DFT results

Calculations on orthorhombic PtBiTe [Pmn21] (+2.4% uniaxial deformation along [001]) with LDA yield a D(E) averaged from about 0.2 eV below to about 0.2 eV above E_F of 0.540 states/eV per atom. With GAM, we obtain for MnP-type tungsten phosphide a calculated VBM–CBM gap of 0.00 eV. Experiment gives it a band gap of 0 eV (B31, a metal, no gap).